Computed values

Crystal	Symmetry	System	Theory	Remark	Result
YRu2Si2	I4/mmm	(001) slab	RPBE	on (001), next to Si and Y	activation barrier Ea for dissociating gaseous H2 on the surface, calculated with the RPBE functional 0.46 eV; activation barrier Ea for H2(ads) dissociation calculated with the RPBE functional 0.53 eV; ETS for H2 dissociation in RPBE 0.46 eV; dissociative chemisorption energy of H2 with fragments on neighbouring sites at the RPBE level -0.28 eV
Co3S4 (tricobalt tetrasulfide)	Fd-3m	(100) slab	RPBE	on (100), next to Co and S	activation barrier Ea for dissociating gaseous H2 on the surface, calculated with the RPBE functional 0.94 eV; ETS for H2 dissociation in RPBE 0.94 eV; dissociative chemisorption energy of H2 with fragments on neighbouring sites at the RPBE level 0.51 eV
ScNiIn	Pmma	(001) slab	RPBE	on (001), next to Ni	activation barrier Ea for dissociating gaseous H2 on the surface, calculated with the RPBE functional 0.51 eV; ETS for H2 dissociation in RPBE 0.51 eV; dissociative chemisorption energy of H2 with fragments on neighbouring sites at the RPBE level 0.42 eV
La3GaO6	Cmc21	(110) slab	RPBE	on (110), next to La and O	activation barrier Ea for dissociating gaseous H2 on the surface, calculated with the RPBE functional 0.50 eV; ETS for H2 dissociation in RPBE 0.50 eV; dissociative chemisorption energy of H2 with fragments on neighbouring sites at the RPBE level 0.12 eV
SrNiAl2	Cmcm	(010) slab	RPBE	on (010), next to Sr	activation barrier Ea for dissociating gaseous H2 on the surface, calculated with the RPBE functional 0.14 eV; ETS for H2 dissociation in RPBE 0.14 eV
Sc5HfN6	C2/m	(131) slab	RPBE	on (131), next to N and Sc	activation barrier Ea for dissociating gaseous H2 on the surface, calculated with the RPBE functional 0.704 eV; ETS for H2 dissociation in RPBE 0.70 eV; dissociative chemisorption energy of H2 with fragments on neighbouring sites at the RPBE level 0.56 eV
ScVGe	I4/mmm	(001) surface	RPBE	on (001), next to Ge and Sc	activation barrier Ea for dissociating gaseous H2 on the surface, calculated with the RPBE functional 0.829 eV; ETS for H2 dissociation in RPBE 0.83 eV
ThS (thorium monosulfide)	Fm-3m	(100) slab	RPBE	on (100), next to Th	activation barrier Ea for dissociating gaseous H2 on the surface, calculated with the RPBE functional 0.376 eV; ETS for H2 dissociation in RPBE 0.38 eV
YHgCd2	Cmcm	(110) slab	RPBE	on (110), next to Y	activation barrier Ea for dissociating gaseous H2 on the surface, calculated with the RPBE functional 0.437 eV; ETS for H2 dissociation in RPBE 0.44 eV
NaMg3Al8	P3m1	(0001) slab	RPBE	on the first side of (0001), nearest to Al and Mg	activation barrier Ea for dissociating gaseous H2 on the surface, calculated with the RPBE functional 1.01 eV; ETS for H2 dissociation in RPBE 1.01 eV
Ca2CoRu3B4	P-4m2	(001) slab	RPBE	on the second side of (001), next to B and Ca	activation barrier Ea for dissociating gaseous H2 on the surface, calculated with the RPBE functional 0.73 eV; ETS for H2 dissociation in RPBE 0.73 eV; dissociative chemisorption energy of H2 with fragments on neighbouring sites at the RPBE level 0.38 eV
Hf3CN2	Immm	(010) slab	RPBE	on (010), next to C and Hf	activation barrier Ea for dissociating gaseous H2 on the surface, calculated with the RPBE functional 0.61 eV; ETS for H2 dissociation in RPBE 0.61 eV; dissociative chemisorption energy of H2 with fragments on neighbouring sites at the RPBE level 0.30 eV